Computed values

clean W(100), one impact of a neutral 25 eV He atom, normal incidence, impact parameters 0.53 Å to top-layer W and 1.73 Å to W at depth 1.5 Å, slab at 0 K, depth measured from the topmost host atom, positive inward
functional: r²SCAN molecular dynamics
remark: one trajectory, not a mean
projectile's kinetic energy 13.1 fs into the simulation: 22.17 eV
projectile's kinetic energy 17.1 fs into the simulation: 23.04 eV
projectile's kinetic energy 20.9 fs into the simulation: 23.61 eV
projectile's kinetic energy 24.8 fs into the simulation: 23.67 eV
projectile's kinetic energy 28.6 fs into the simulation: 23.75 eV